Computed values

Crystal; Case; Method; Remark; Result
HfO2 (polar orthorhombic Pca2₁) doped with Y on 6.25% of the cation sublattice and charge-balanced by vacancies on 1.56% of O sites; (111) layer under equibiaxial strain of -3%, one Hf30Y2O63 special quasi-random cell, domain-wall-free switching with interchange of spacer and polar sublayers; LDA; not checked against measurements; "polarization reversal barrier 45.4 meV per formula unit; energy of the switched state referenced to the as-built state, dopants staying on the same sites 20.4 meV per formula unit; spontaneous polarization P_s (half the switched charge along c) 56.9 μC/cm2"
HfO2 (polar orthorhombic Pca2₁) doped with Gd on 6.25% of the cation sublattice and charge-balanced by vacancies on 1.56% of O sites; (001) layer under equibiaxial strain of -1%, one Hf30Gd2O63 special quasi-random cell, domain-wall-free switching with interchange of spacer and polar sublayers; PBEsol; not checked against measurements; "polarization reversal barrier 63.9 meV per formula unit; energy of the switched state referenced to the as-built state, dopants staying on the same sites 22.0 meV per formula unit; spontaneous polarization P_s (half the switched charge along c) 51.9 μC/cm2"
Mg and Si co-doped wurtzite AlN (8.33% and 8.33% of cation sites, respectively); uniform switching path through layered-hexagonal, (0001) film, ε_biax = -3%, one quasirandom Al40Mg4Si4N48 cell; LDA; not checked against measurements; "polarization reversal barrier 644.5 meV per formula unit; energy of the switched state referenced to the as-built state, dopants staying on the same sites 1.9 meV per formula unit; spontaneous polarization P_s (half the switched charge along c) 151.8 μC/cm2"
Sr and Si co-doped wurtzite GaN (8.33% and 8.33% of cation sites, respectively); cell relaxed to zero stress, single Ga40Sr4Si4N48 SQS, all units switched together via the layered hexagonal phase; PBEsol; not checked against measurements; "polarization reversal barrier 422.6 meV per formula unit; energy of the switched state referenced to the as-built state, dopants staying on the same sites -0.6 meV per formula unit; spontaneous polarization P_s (half the switched charge along c) 130.7 μC/cm2"
Ca and Nb co-doped wurtzite GaN (25% and 12.5% of cation sites, respectively); cell relaxed to zero stress, single Ga30Ca12Nb6N48 SQS, all units switched together via the layered hexagonal phase; PBEsol; not checked against measurements; "polarization reversal barrier 190.5 meV per formula unit; energy of the switched state referenced to the as-built state, dopants staying on the same sites 11.6 meV per formula unit; spontaneous polarization P_s (half the switched charge along c) 116.5 μC/cm2"
ZrO2 in the polar orthorhombic Pca2_1 phase; film orientation (101), biaxial strain +1%, switching mode uniform, path with polar and spacer layers exchanged; PBEsol; "not checked against measurements; another path to the same state is lower"; polarization reversal barrier 85.0 meV per formula unit
polar orthorhombic Hf0.25Zr0.75O2 (space group 29) with a cation-site Ge fraction of 3.12%; at zero stress, one Zr24Hf7GeO64 SQS realization, spatially uniform switching, roles of polar and spacer layers exchanged; HSE06 on r2SCAN+rVV10 geometries; "not checked against measurements; may be too low, as this method's own top may lie elsewhere; another path to the same state is lower"; polarization reversal barrier 32.4 meV per formula unit
Zn and Zr co-doped wurtzite AlN (8.33% and 8.33% of cation sites, respectively); (0001) film, equibiaxial strain -2%, one SQS realization (Al40Zn4Zr4N48), lowest unconstrained path found for polarization switching in 48 f.u.; r2SCAN; not checked against measurements; polarization reversal barrier 88.6 meV per formula unit
HfO2 (polar orthorhombic, No. 29) doped with Sc and P on 3.12% and 3.12% of the cation sites respectively; cell relaxed to zero stress, single Hf30ScPO64 SQS, all units switched together through Pbcm, oxygen penetrating the cation planes; PBEsol; not checked against measurements; "polarization reversal barrier 168.8 meV per formula unit; energy of the switched state referenced to the as-built state, dopants staying on the same sites 0.4 meV per formula unit; spontaneous polarization P_s (half the switched charge along c) 74.1 μC/cm2"
Hf0.5Zr0.5O2 (polar orthorhombic, No. 29) doped with Sc and P on 3.12% and 3.12% of the cation sites respectively; zero stress, one Hf15Zr15ScPO64 SQS supercell, best unconstrained minimum-energy path found for switching 32 f.u.; HSE06 on r2SCAN+rVV10 geometries; not checked against measurements; polarization reversal barrier 38.3 meV per formula unit
polar orthorhombic ZrO2 (space group 29) with a cation-site Ti fraction of 12.5%; (001) layer under equibiaxial strain of 0%, one Zr28Ti4O64 special quasi-random cell, domain-wall-free switching with interchange of spacer and polar sublayers; LDA; not checked against measurements; "polarization reversal barrier 37.7 meV per formula unit; energy of the switched state referenced to the as-built state, dopants staying on the same sites 0.6 meV per formula unit; spontaneous polarization P_s (half the switched charge along c) 57.1 μC/cm2"
HfO2 (polar orthorhombic Pca2₁) doped with Sc on 6.25% of the cation sublattice and charge-balanced by vacancies on 1.56% of O sites; (001) layer under equibiaxial strain of +1%, one Hf30Sc2O63 special quasi-random cell, domain-wall-free switching with interchange of spacer and polar sublayers; HSE06 on r2SCAN+rVV10 geometries; not checked against measurements; polarization reversal barrier 30.1 meV per formula unit
polar orthorhombic (Pca21) HfO2 with Al on 12.5% of the cation sites and compensating vacancies on 3.12% of the O sites; (111) film at -2% biaxial strain, one quasi-random Hf28Al4O62 cell, uniform polarization reversal with the polar and spacer layers swapping roles; HSE06 on r2SCAN+rVV10 geometries; "not checked against measurements; a more distorted form of the stress-free polar phase is lower; probably an upper bound"; polarization reversal barrier 5.6 meV per formula unit
Hf0.5Zr0.5O2 (polar orthorhombic Pca2₁) doped with Zn on 3.12% of the cation sublattice and charge-balanced by vacancies on 1.56% of O sites; film orientation (111), biaxial strain -2%, one Zr16Hf15ZnO63 SQS, switching path: uniform, via tetragonal; HSE06 on r2SCAN+rVV10 geometries; "not checked against measurements; the tetragonal structure is distorted"; polarization reversal barrier 37.8 meV per formula unit
ZrO2 (polar orthorhombic Pca2₁) doped with Be on 3.12% of the cation sublattice and charge-balanced by vacancies on 1.56% of O sites; film orientation (001), biaxial strain 0%, one Zr31BeO63 SQS, switching path: uniform, via tetragonal; HSE06 on r2SCAN+rVV10 geometries; not checked against measurements; polarization reversal barrier 20.1 meV per formula unit
Si-doped wurtzite ZnO with Si on 4.17% of cation sites and charge-compensating vacancies on 4.17% of cation sites; cell relaxed to zero stress, single Zn44Si2O48 SQS, all units switched together via the layered hexagonal phase; PBEsol; not checked against measurements; "polarization reversal barrier 105.5 meV per formula unit; energy of the switched state referenced to the as-built state, dopants staying on the same sites 0.0 meV per formula unit; spontaneous polarization P_s (half the switched charge along c) 85.8 μC/cm2"